At the r2SCAN level, L10 AuFe shows a self-consistent r2SCAN magnetic hardness parameter of 0.00, a self-consistent r2SCAN energy-product limit of 0 kJ/m³ and a magnetisation μ_0M computed with the r²SCAN functional of 1.21 T.